Simulation summary

Task: estimate the PET-MAD-S 1.6 (machine-learned potential) result for H_i (q = 0) in trigonal PbSnS2 in P3m1, #156 (relative to the pure elements, supercell of 36 atoms) (remark: doubtful: it includes the strain energy of another functional's geometry).
Answer: ΔE_f 0.79 eV

Task: estimate the PET-OMAD-S (machine-learned potential) result for the (1 1 0) facet of tetragonal Ta4Ru in I4/m, #87 (5.1 Å thick film).
Answer: surface energy γ 3.17 J m-2

Q: What does DFT-PBEsol give for the (1 0 0) facet of orthorhombic ordered GaP0.4Sb0.6 in Imm2, #44 (8.3 Å thick film)?
A: The VBM depth below vacuum is 4.86 eV.

Task: estimate the vdW-DF2 result for the (0 0 1) facet of orthorhombic TaNb11 in Immm, #71 (4.9 Å thick film).
Answer: electron work function 3.99 eV

Task: estimate the HISS result for Cr_Pt in a sheet of MnPt3O8 (1 out of 9).
Answer: calculated highest occupied to lowest unoccupied eigenvalue gap 2.353 eV, net spin magnetic moment per cell 11 Bohr magnetons and largest single-site spin moment (m_max) 2.889 Bohr magnetons

Q: What does DFT-HSE06 give for the (1 1 0) facet of tetragonal Ag5Cu in P4/mmm, #123 (6.0 Å thick film)?
A: The electron work function is 4.20 eV.

Q: What does mBEEF give for YTi3Pd12 in P4/mmm?
A: The density of states within about 0.4 eV of the Fermi energy is 0.243 states/eV per atom.

Task: estimate the DFT-r2SCAN result for the (1 0 0) facet of monoclinic cesium tetrafluoroantimonate(III) (CsSbF4) in C2, #5 (3.8 Å thick film).
Answer: surface energy γ 0.13 J m-2

Q: What does DFT-r2SCAN give for a neutral Sb-on-Ti antisite in TiSbTe in C2/m (30-atom cell)?
A: The density of states within about 0.4 eV of the Fermi energy is 0.357 states/eV per atom.

Task: estimate the AM05 result for the (11-20) facet of trigonal TaAlN2 in P3m1, #156 (9.3 Å thick film) (remark: doubtful: it includes the strain energy of another functional's geometry).
Answer: surface energy γ 1.35 J m-2

Task: estimate the r2SCAN+rVV10 result for Vac_O (q = 0) (1-fold site) in trigonal SrFeCr2O8 in P-3m1, #164 (supercell of 36 atoms) (remark: doubtful: the run may have ended in a false, metastable or unconverged electronic or spin state).
Answer: density of states within about 0.4 eV of the Fermi energy 0.278 states/eV per atom, DOS spin polarization near E_F -41.49 % and net spin magnetic moment per cell 15.03 Bohr magnetons

Q: What does DFT-r2SCAN give for ZrSe in P4/nmm?
A: The density of states within about 0.4 eV of the Fermi energy is 0.559 states/eV per atom.

Q: What does DFT-r2SCAN give for the (110) surface of Sr2Ru3O8 in C2/m (16.2 Å film)?
A: The mean nearest-neighbour distance is 2.023 Å, the separation of the film's two opposite outermost atomic planes is 15.12 Å and the shortest interatomic distance is 1.778 Å.

Q: What does DFT-r2SCAN give for the (1 0 0) facet of tetragonal PdTl2Br2Cl4 in I4/mmm, #139 (10.4 Å thick film)?
A: The E_vac − E_CBM is 6.23 eV.

Task: estimate the DFT-PBEsol result for the (10-10) facet of trigonal CdCo2F6 in P-31m, #162 (13.4 Å thick film).
Answer: largest single-site spin moment (m_max) 2.629 Bohr magnetons

Task: estimate the DFT-r2SCAN result for Pt_Se (q = 0) (site 2 of 3) in a sheet of PtTa2Se6 (supercell of 27 atoms) (remark: doubtful).
Answer: electron work function 4.83 eV